First-principles data

gas-phase reaction Zr(CH3)2Cp2 → Zr(CH3)2Cp + Cp by a collision-limit estimate on ωB97M(2)//PBE0-D3(BJ) with Lindemann falloff (remark: not checked against measurements) → log10 of the upper-bound first-order rate constant (s⁻¹) at 300 °C under 100 Pa of N$_2$ -18.5
gas-phase reaction Al(C2H5)2Cl → Al(C2H5)2 + Cl by a collision-limit estimate on ωB97M(2)//PBE0-D3(BJ) with Lindemann falloff (remark: not checked against measurements) → log10 of the upper-bound first-order rate constant (s⁻¹) at 300 °C under 100 Pa of N$_2$ -30.0
gas-phase reaction WOCl4 → WOCl3 + Cl by a collision-limit estimate on r²SCAN-D4//PBE0-D3(BJ) with Lindemann falloff (remark: not checked against measurements) → log10 of the upper-bound first-order rate constant (s⁻¹) at 300 °C under 100 Pa of N$_2$ -10.2
gas-phase reaction NiCp(NO) → Ni(NO) + Cp by a collision-limit estimate on ωB97M(2)//PBE0-D3(BJ) with Lindemann falloff (remark: not checked against measurements; far from the other functionals) → log10 of the upper-bound first-order rate constant (s⁻¹) at 300 °C under 100 Pa of N$_2$ -23.7
the gas-phase reaction CH3C(CH2)NC(CH3)NC(CH3)CH3 → CH3C(CH2)NCNC(CH3)CH3 + CH3 by a collision-limit estimate on PBE0-D3(BJ) with Lindemann falloff (remark: not checked against measurements) → log10 of the upper-bound first-order rate constant (s⁻¹) at 300 °C under 100 Pa of N$_2$ -9.9
the gas-phase reaction Al(C2H5)2(MeCp) → Al(C2H5)(MeCp) + C2H5 by a collision-limit estimate on PBE0-D3(BJ) with Lindemann falloff (remark: not checked against measurements) → log10 of the upper-bound first-order rate constant (s⁻¹) at 300 °C under 100 Pa of N$_2$ -5.4
gas-phase reaction WO2F2 → WOF2 + O by a collision-limit estimate on ωB97M(2)//PBE0-D3(BJ) with Lindemann falloff (remark: not checked against measurements; the products need a change of spin) → log10 of the upper-bound first-order rate constant (s⁻¹) at 300 °C under 100 Pa of N$_2$ -45.0
gas-phase reaction SiH(CH3)3 → Si(CH3)3 + H by a collision-limit estimate on CCSD(T)//PBE0-D3(BJ) with Lindemann falloff (remark: not checked against measurements) → log10 of the upper-bound first-order rate constant (s⁻¹) at 300 °C under 100 Pa of N$_2$ -19.1
the gas-phase reaction Cu(dmap)2 → Cu(dmap) + dmap, dmap: 1-dimethylamino-2-propoxide by a collision-limit estimate on ωB97M-V//PBE0-D3(BJ) with Lindemann falloff (remark: not checked against measurements) → log10 of the upper-bound first-order rate constant (s⁻¹) at 300 °C under 100 Pa of N$_2$ -11.0
gas-phase reaction CH3CH(CH3)CH3 → CH3C(CH3)CH3 + H by a collision-limit estimate on r²SCAN-D4//PBE0-D3(BJ) with Lindemann falloff (remark: not checked against measurements) → log10 of the upper-bound first-order rate constant (s⁻¹) at 300 °C under 100 Pa of N$_2$ -16.5
gas-phase reaction ZrF3 → ZrF2 + F by a collision-limit estimate on r²SCAN-D4//PBE0-D3(BJ) with Lindemann falloff (remark: not checked against measurements; a ground state's spin is unsure) → log10 of the upper-bound first-order rate constant (s⁻¹) at 300 °C under 100 Pa of N$_2$ -46.4
gas-phase reaction MoO2 → MoO + O by a collision-limit estimate on CCSD(T)//PBE0-D3(BJ) with Lindemann falloff (remark: not checked against measurements; a large T1 diagnostic) → log10 of the upper-bound first-order rate constant (s⁻¹) at 300 °C under 100 Pa of N$_2$ -46.8